First-principles data

formula; case; functional; EA [eV]
β-germanium nitride; (0001) surface plane, 7.8 Å slab; HSE06@PBE; 4.93